Compound; Space group; System; Functional; Remark; Result
SSe5Sr2Zr2; Amm2, orthorhombic; -; DFT (PBEsol); doubtful; near-Fermi-level density of states (DOS, window half-width ≈ 0.2 eV) 0.154 states/eV per atom
Na4Mg2SeS3; Fmm2; -; DFT (PBEsol); -; maximum first-shell bond length around magnesium 2.709 angstrom
PtZnZr2; P4mm, tetragonal; -; LAK; -; "near-Fermi-level density of states (DOS, window half-width ≈ 0.2 eV) 0.574 states/eV per atom; mean Fermi velocity ⟨v_F⟩ 4.277 10⁵ m/s"
dhcp aluminum; -; biaxial ε_∥ = +3%, (0001) plane; revPBE; -; lowest q = 0 optical phonon frequency ν_opt (minus sign if imaginary) 86.99 cm⁻¹
N6Nb4TaZr; P3m1, trigonal; -; DFT-LDA; doubtful: it includes the strain energy of another functional's geometry; heat of formation -1.59 eV/atom
GePt4Si3; Pm, monoclinic; -; revTPSS; -; near-Fermi-level density of states (DOS, window half-width ≈ 0.2 eV) 0.237 states/eV per atom
As2CaCd2; P-3m1, trigonal; -; DFT (r2SCAN); -; calculated bandgap 0.76 eV
Co3NiSi8; R-3m; +1% uniaxial strain along [11-20], other dimensions held; DFT-LDA; -; near-Fermi-level density of states (DOS, window half-width ≈ 0.4 eV) 0.288 states/eV per atom